DFT results

Task: estimate the LAK on r2SCAN geometries result for an H atom (of a hydroxyl; nearest O at 0.972 and 2.23 Å; its O has Zn at 1.97 Å (which has 4 O), Zn at 2.13 Å (5 O), In at 2.41 Å (6 O)) at interstitial H (charge -1; as a hydroxyl; nearest metals Zn at 2.5 Å, Zn at 2.5 Å, In at 2.7 Å, In at 2.9 Å and Zn at 3.0 Å) in amorphous In-Zn-O with In:Zn = 1:2 (remark: such values missed their lab check, which had only other elements; a learned potential made the glass; it may ionize in a larger cell; metals trap two of the electrons, and in HSE06 such forms are almost never as stable as charge +1; includes a lasting rearrangement of the glass).
Answer: C_Q(²H) 0.281 MHz and quadrupole asymmetry parameter η 0.04

Task: estimate the HSE06 on r2SCAN geometries result for an H atom (neighbours Ga at 1.57 Å (which has 4 O), In at 2.27 Å (4 O); nearest O at 2.40 and 2.51 Å) at an O vacancy holding one H (charge -1; as H on metal; the missing O was bonded to 1 In, 2 Ga and 1 Zn; nearest metals Ga at 1.8 Å, Ga at 2.2 Å, In at 2.5 Å, Ga at 3.0 Å and Zn at 3.2 Å) in amorphous In-Ga-Zn oxide (In:Ga:Zn = 3:2:1) (remark: such values missed their lab check, which had only other elements; a learned potential made the glass; it may ionize in a larger cell; metals trap two of the electrons, and in HSE06 such forms are almost never as stable as charge +1; includes a lasting rearrangement of the glass).
Answer: C_Q(²H) 0.069 MHz and quadrupole asymmetry parameter η 0.05